First-principles data

DFT (r2SCAN) run on lead iridium fluoride (Pb₂IrF₈) [#12] finished: site-averaged Ir spin moment (incl. induced contributions) = 1 μB
DFT (r2SCAN) run on potassium cobalt rhodium selenide (KCoRhSe₃) [#11] finished: hole mass 3° off [101] = 1.8 mₑ, mh* (∥ b) = 5.2 mₑ, hole mass 11° off [101̄] = 18 mₑ
DFT (r2SCAN) run on MnPd5Au6 [Immm] finished: Fermi-level density of states = 0.32 per eV per atom
DFT (r2SCAN) run on ruthenium gallium boride (Ru₂GaB₂) [#139], 99Ru Mössbauer effect finished: chemical isomer shift of Ru relative to ruthenium metal = -0.23 mm/s, signed quadrupole coupling constant (QCC) of Ru = -0.57 mm/s, EFG Vzz (Ru) = -7.40 ×10²¹ V/m², asymmetry parameter of the electric field gradient at Ru = 0.00